When ZnTeO4 (space group P2/c) (+1.2% biaxial strain in the (010) plane) is calculated with rev-vdW-DF2, the calculated band-gap energy is 1.01 eV.
We ran DFT-HSE06 on the Ti-W-Ru compound Ti4WRu3 (space group I4/mmm) and found that its near-Fermi-level density of states (DOS, window half-width ≈ 0.2 eV) is 0.568 states/eV per atom.